Simulation summary

Calculations on an O atom (bonded to 2 In and 2 Zn; 2.95 Å from the defect) at interstitial H (charge +1; as a hydroxyl; nearest metals Zn at 2.4 Å, Zn at 2.5 Å, Zn at 2.5 Å, Zn at 2.7 Å and In at 3.2 Å) in amorphous oxide with a metal composition of In:Ga:Zn = 1:1:4 with LAK on r²SCAN geometries (remark: such values missed their lab check; a learned potential made the glass) yield a nuclear quadrupole coupling constant C_Q of ¹⁷O of 1.92 MHz. With r²SCAN-D4/SMD//B3LYP-D4, we obtain for water-induced Ge–O bond scission in aqueous Ge(OGeH3)2(OH)-OGeH3 (a molecular model of GeO2) (competing associative path, not the lowest found, 3 extra explicit waters, pure water) (remark: this method missed its lab check) an overall free-energy barrier ΔG‡ (25 °C, largest climb from the reactants or any earlier minimum) of 46.6 kJ/mol.